Calculated properties

r²SCAN+D3(BJ) predicts that a 2D slab of triclinic VNICl<sub>3</sub> (P-1, no. 2) (1L) has an ionization potential of 6.88 eV.

LDA predicts that the (010) surface of CoPS (P21/c) (10.7 Å film) has an ionization potential of 5.02 eV.

r2SCAN gives a (11-20)-oriented trigonal HgZn<sub>3</sub>STe<sub>3</sub> surface (P3m1, no. 156) (slab thickness = 6.4 Å) an ionization potential of 5.63 eV.

HSE06 gives a (11-20)-oriented hexagonal CsCoF<sub>3</sub> surface (P6<sub>3</sub>/mmc, no. 194) (slab thickness = 6.2 Å) (remark: doubtful: the cells may be in different spin or electronic states, so their differences needn't come from the stated change) an ionization potential of 5.74 eV.

Experimentally, ZnTe (phase not stated) has an ionisation energy of 5.76 eV (photothreshold). r2SCAN gives a (010)-oriented orthorhombic ZnTe surface (Pmmn, no. 59) (slab thickness = 6.6 Å) an ionization potential of 5.49 eV.

r2SCAN predicts that a (11-20)-oriented rhombohedral PdNiF<sub>6</sub> surface (R-3, no. 148) (slab thickness = 4.9 Å) has an ionization potential of 9.09 eV.

r2SCAN predicts that a (110)-oriented orthorhombic ordered Sn<sub>0.25</sub>Si<sub>0.25</sub>Ge<sub>0.5</sub> surface (Imm2, no. 44) (slab thickness 3.9 Å, H-passivated) has an ionization potential of 5.85 eV.

MS1 predicts that a 2D slab of Hf<sub>4</sub>ZrSe<sub>8</sub>Te<sub>2</sub> has an ionization potential of 5.10 eV.

PBEsol predicts that the (110) surface of RbAg3Te2 (C2/m) (8.7 Å film) has an ionization potential of 3.84 eV.

rVV10 predicts that a 2D slab of monoclinic SiTe (C2, no. 5) (1L) has an ionization potential of 4.39 eV.

TASK predicts that a (001)-oriented orthorhombic NaP surface (P2<sub>1</sub>2<sub>1</sub>2<sub>1</sub>, no. 19) (slab thickness = 15.1 Å) has an ionization potential of 2.13 eV.

PBEsol gives the (11-20) surface of KMnVF6 (P312) (5.5 Å film) an ionization potential of 3.90 eV.

r²SCAN+D3(BJ) predicts that a 2D slab of monoclinic ordered Sb<sub>2</sub>Se<sub>0.5</sub>Te<sub>2.5</sub> (P2/m, no. 10) (thickness of 2 layers) has an ionization potential of 4.88 eV.

MS1 predicts that a (010)-oriented monoclinic CuZnGaSe<sub>3</sub> surface (Cm, no. 8) (slab thickness = 4.0 Å) has an ionization potential of 5.15 eV.

MS0 gives a (100)-oriented tetragonal NbAsO<sub>5</sub> surface (P4/n, no. 85) (slab thickness = 13.2 Å) an ionization potential of 8.12 eV.

N12 predicts that a thin (11-20)-oriented layer of KZnP (thickness ≈ 8 Å, Na substituted for the outermost K) has an ionization potential of 4.42 eV.

r²SCAN+D3(BJ) predicts that a sheet of Hf4S5SeTe2 (Pm) (2 layers) (remark: doubtful) has an ionization potential of 5.12 eV.

HISS gives a (11-20)-oriented trigonal Y<sub>2</sub>SSeH<sub>2</sub> surface (P-3m1, no. 164) (slab thickness = 7.5 Å) an ionization potential of 6.01 eV.

PBEsol predicts that a (11-20)-oriented rhombohedral LiSnBr<sub>3</sub> surface (R3c, no. 161) (slab thickness = 14.4 Å) has an ionization potential of 6.34 eV.

PBEsol gives a (100)-oriented tetragonal PbSn<sub>4</sub>S<sub>5</sub> surface (I4, no. 79) (slab thickness = 18.3 Å) an ionization potential of 4.33 eV.

HSE06 predicts that RbMoPO5Cl (100) (P4/nmm, tetragonal) (film thickness 9.7 Å) has an ionization potential of 6.62 eV.

LDA predicts that a (11-20)-oriented 3R-ScCuO<sub>2</sub> surface (slab thickness = 6.4 Å) has an ionization potential of 4.87 eV.

rev-vdW-DF2 gives the (11-20) surface of CdZn2Se2Te (P3m1) (8.4 Å film) an ionization potential of 5.56 eV.

r2SCAN gives a (11-20)-oriented trigonal In<sub>3</sub>AlAs<sub>2</sub>Sb<sub>2</sub> surface (P3m1, no. 156) (slab thickness = 8.8 Å) an ionization potential of 5.11 eV.